Simulation summary

We ran RPBE on Ru on the Si site at the (112)[1-10] symmetric tilt grain boundary in C11b WSi2 (0.82 nm² per solute atom) (remark: not checked against measurements; the solute relaxes over 1 Å off that site) and found that its segregation energy at the most stable site, relative to a substitutional site in bulk WSi2 (negative = favorable segregation) is -2.08 eV.
We ran r2SCAN on As on the Si site at the coincidence interface between tetragonal WSi2(110) and Ti-terminated TiN(111) (substitutional at the Si site under greatest compression, 0.71 nm² per solute, 4:9 supercell matching, rotation 0.2°, in-plane strain in TiN of 1.2% and 0.4%) (remark: not checked against measurements; an idealized interface, with no sites tried inside the TiN) and found that its energy of the segregated solute minus that of the solute on a substitutional site in bulk WSi2 is -0.50 eV.
When P substituted for Si at the coincidence interface of tetragonal WSi2(110) and the Si-terminated 3C-SiC(111) surface (1 solute per 0.71 nm², 4:9 surface unit cell match, twist angle 0.2°, SiC strain -1.7% and -2.5%) is calculated with RPBE (remark: not checked against measurements; an idealized interface, with no sites tried inside the SiC), the segregation energy at the most stable site, relative to a substitutional site in bulk WSi2 (negative = favorable segregation) is -1.02 eV.